DFT results

r2SCAN meta-GGA gives Al₅Ga₃N₇P (P3m1) (under +2.25% shear between [11̄00] and [0001]) a density of states within about 0.4 eV of the Fermi level of 0.056 states/eV per atom, an energy relative to the unstrained cell of 1.635 meV/atom and a shear stress of 1.966 GPa.
PBEsol+SOC gives V2Sn2S7Se (P3m1) a density of states within about 0.4 eV of the Fermi level of 0.396 states/eV per atom, a largest spin moment on one atom of 1.136 μB and a largest orbital moment on one atom, in size of 0.014 μB.
GAM predicts that AuHg₅ (P2₁/m) has a density of states within about 0.4 eV of the Fermi level of 0.307 states/eV per atom.
DFT (PBEsol) predicts that PuGe2 (C2/c) (+0.75% uniaxial strain along [001]) (remark: doubtful: the cells may differ in a second way, such as a distortion that only some of them made, so their differences needn't come from the stated change) has a density of states within about 0.4 eV of the Fermi level of 2.098 states/eV per atom, an energy relative to the unstrained cell of -0.349 meV/atom and a uniaxial stress, positive in tension of 0.254 GPa.
HSE06 hybrid DFT predicts that CCrN₂V₂ (Fmmm) (under biaxial strain of -1% in the (001) plane) has a density of states within about 0.4 eV of the Fermi level of 0.204 states/eV per atom, a spin polarisation near the Fermi level of 12.46 % and a largest spin moment on one atom of 2.028 μB.
v2-sregTM gives Mo₃NbSe₆Te₂ (P3m1) (under biaxial strain of -0.8% in the (0001) plane) (remark: doubtful: the average over energy may be far from the value at the Fermi level itself, and can even change the other way) a density of states within about 0.4 eV of the Fermi level of 0.276 states/eV per atom.
rev-vdW-DF2 gives ClISc (P1) (remark: doubtful: the average over energy may be far from the value at the Fermi level itself, and can even change the other way) a density of states within about 0.4 eV of the Fermi level of 0.703 states/eV per atom.
DFT (PBEsol) predicts that CGaTaZr (P6₃mc) has a density of states within about 0.4 eV of the Fermi level of 0.312 states/eV per atom.